Simulation summary

Within RPBE, ferroelectric LiNbO3 (R3c) (started as R3c) (remark: doubtful: it includes the strain energy of another functional's geometry) is found to have an energy relative to the R3̄c phase of -29.92 meV atom⁻¹.

cubic perovskite lanthanum indate was studied in PBEsol, where its energy relative to the R3̄c phase equals 268.6 meV atom⁻¹.

Within PBEsol, Al₂O₃ (aluminum oxide) (R3̄, rhombohedral) is found to have an energy relative to the R3̄c phase of 73.87 meV atom⁻¹.

YAlO₃ (yttrium orthoaluminate) (R3̄c, rhombohedral) (started as R3c) was studied in PBE, where its energy relative to the R3̄c phase equals 0.00 meV atom⁻¹.

cubic LAO was studied in PET-MAD-S 1.6 (machine-learned potential), where its energy relative to the R3̄c phase equals 0.65 meV atom⁻¹.